Computed values

r2SCAN predicts that NiRhGe (space group Pnma) has a net magnetization of 0.00 Bohr magnetons per atom.
band alignment in G0W0 (on r²SCAN's bands) gives CsLuCdTe3(010) surface (space group Cmcm) an IP (G0W0) of 3.61 eV and a G0W0 electron affinity of the most stable surface of 0.79 eV.
r²SCAN+rVV10 gives CuGa5Se8(110) surface (space group C2) a surface energy γ of 0.64 J m-2.
r2SCAN gives O in an interstitial position (O_i) in ScHf3N2 (space group P-3m1) a binding energy Eb of one inserted O atom of 5.87 eV, an effective volume of one added oxygen atom of -3.0 Å3 and an O-induced change in net cell magnetic moment (one atom added) of 2.37 Bohr magnetons.